## gas-phase dissociative electron attachment e⁻ + Ir(CO)(PMe3) → Ir(PMe3)⁻ + CO
B2GP-PLYP-D3(BJ)//ωB97X-D3(BJ) results
remark: not checked against measurements; includes a large, rough spin-orbit shift; a ground state's spin is unsure
thermochemical onset at 0 K: 2.04 eV

## homonuclear pair of neutral lanthanum atoms in isolation, lowest electronic state found
scalar-relativistic r²SCAN results
HOMO energy at 0.8 Å: -4.50 eV
HOMO energy at 0.9 Å: -3.67 eV
HOMO energy at 1 Å: -2.30 eV
HOMO energy at 1.1 Å: -2.38 eV
HOMO energy at 1.2 Å: -2.23 eV
HOMO energy at 1.3 Å: -3.01 eV

## amorphous SiO2 with 4.1 OH per nm², Zr atom (in C4H12N2Zr; bonded to 2 N, and to 2 O of the surface) of the adsorbed product of the step O-H* + O-Zr(NMe2)3* → (O)2Zr(NMe2)2* + HNMe2 (earlier: Zr(NMe2)4 binds at O-H and loses NMe2 as HNMe2), coverage 0.69 per nm²
PBEsol ΔSCF on r²SCAN+rVV10 geometries results
remark: not checked against measurements; one small patch, and a learned potential made the glass; the surface is metastable, as it has a lower form; the product may have lower forms; less sure for a transition metal in a compound
core-level Zr 3d5/2 binding-energy shift (relative to Zr bonded to 4 N in gaseous Zr(NMe2)4): 1.52 eV

## gas-phase negative ion formation via e⁻ + CF<sub>3</sub>CHF → C<sub>2</sub>HF<sub>3</sub> + F⁻, parent molecule: 1,2,2,2-tetrafluoroethyl radical
B2GP-PLYP-D3(BJ)//ωB97X-D3(BJ) results
remark: not checked against measurements
thermochemical onset at 0 K: -0.49 eV

## cubic CaF<sub>2</sub>, Cu hopping between interstitial positions, path: the lowest for long-range travel, charge +1
r²SCAN results
remark: not checked against measurements
lowest principal value of the migration dipole tensor, P<sub>saddle</sub> − ⟨P<sub>ground</sub>⟩ with the ground state averaged over its orientations (positive when it dilates the lattice): 1.3 eV
middle principal value of the elastic dipole difference between the transition state and the orientational average of the ground state, positive for expansion: 8.3 eV
max. principal value of the migration dipole tensor, transition state minus orientational average of the ground state (> 0 for expansion): 13.9 eV

## gaseous SnH(CO), name: carbonylhydridotin
ωB97M-V//ωB97X-D3(BJ) results
remark: not checked against measurements
adiabatic ionization energy: 7.01 eV

## the product complex of the gas-phase reaction Si(OCH3)3(CH2CH2CH3) + Si(O)(OSiH3)3 → Si(OCH3)3(CH2CHCH3) + Si(OH)(OSiH3)3, doublet; second reactant: a molecular model of a non-bridging oxygen, which is an Si-O radical; surface modeled: silica
ωB97X-D3(BJ) results
molar entropy at 298 K and 1 bar referenced to the isolated reactants: -217.4 J/(mol K)
Hirshfeld group charge Q of the atoms originating from the first reactant: 0.32 e
net spin population on the first reactant fragment: 0.99

## HfZrO<sub>4</sub> (hafnium zirconium oxide) in Pc, No. 7, complex formed by a C substitutional on O and a C substitutional on O (CO–CO), polar orthorhombic phase, Hf and Zr in alternate (001) planes, charge -2, on the O site with 2 Hf at 2.12 to 2.24 Å and 2 Zr at 2.15 to 2.26 Å and the O site with 2 Zr at 2.03 to 2.16 Å and 1 Hf at 2.13 Å
r²SCAN results
remark: such values missed their lab check, which had only other elements
initial-state chemical shift of the zirconium 3d binding energy for one atom 2.0 Å from the centre of the defect, referenced to the perfect lattice: -1.53 eV
initial-state chemical shift of the zirconium 3d binding energy for one atom 2.4 Å from the centre of the defect, referenced to the perfect lattice: -0.69 eV
initial-state chemical shift of the zirconium 3d binding energy for one atom 2.9 Å from the centre of the defect, referenced to the perfect lattice: -0.66 eV

## monoclinic Ga<sub>2</sub>O<sub>3</sub>, N interstitial defect (N<sub>i</sub>), charge 0, spin 1/2, about C1 symmetry, nucleus: Ga with 6 O at 1.90 to 2.07 Å, 2.72 Å from the atom with the most spin
PBEsol on HSE06 geometries results
remark: the isotropic part lacks core polarization
isotropic hf interaction constant a of ⁶⁹Ga: 159 MHz
anisotropic part (A∥ − a<sub>iso</sub>)/2 of the ⁶⁹Ga hyperfine interaction: 7.81 MHz

## gas-phase dissociation Hacnac⁺ → acnac⁺ (rearranged) + H, parent molecule: 4-methylamino-3-penten-2-one, acnac: the neutral radical of the 4-methylamino-3-penten-2-onato ligand
ωB97M-V//ωB97X-D3(BJ) results
remark: not checked against measurements
fragmentation energy at 0 K: 2.48 eV

## reactant complex of the gas-phase abstraction Rh(MeCp)(chd) + H → Rh(cyclo[C(CH2)CHCHCHCH])(chd) + H2, doublet; chd: 1,3-cyclohexadiene
ωB97X-D3(BJ) results
interatomic distance R(C-H) for the bond cleaved during the reaction: 1.10 Å
MBO of the C–H bond that breaks in the reaction: 0.96
interatomic distance for the H-H bond made in the reaction: 3.08 Å
H–H Mayer bond order (bond formed in the reaction): 0.00

## a-InGaZnO (In:Ga:Zn = 4:1:1), 13 O atoms (those within 4 Å of the defect) at an O vacancy (charge +2; the missing O was bonded to 2 In and 2 Zn; nearest metals In at 2.0 Å, Zn at 2.4 Å, In at 2.7 Å, Zn at 2.8 Å and In at 3.4 Å)
r²SCAN results
remark: not checked against measurements; a learned potential made the glass; includes a lasting rearrangement of the glass; without the cell's charged background, about 0.2 eV higher per unit of positive charge
average initial-state O 1s BE shift vs. the same atoms in the defect-free cell: 0.21 eV